First-principles data

crystal	case	method	remark	transition level above valence band of InP (+1/0) [eV]	transition level below conduction band of InP (+1/0) [eV]	transition level above valence band of amorphous HfO2 (+1/0) [eV]	transition level below conduction band of amorphous HfO2 (+1/0) [eV]	transition level above valence band of InP (0/-1) [eV]	transition level below conduction band of InP (0/-1) [eV]
interstitial H near the interface of HfO2 on In-terminated InP(001)	1.5 Å into the InP from interface 2, the lower cation-terminated (001) face of InP against HfO2, bonded to 1 P at charge +1, bonded to 1 P at charge -1	HSE06	one site in one model; one charge is only metastable; a charge may be bound only by the small cell; this method missed its lab check	1.84	-0.52	3.37	2.18	1.57	-0.24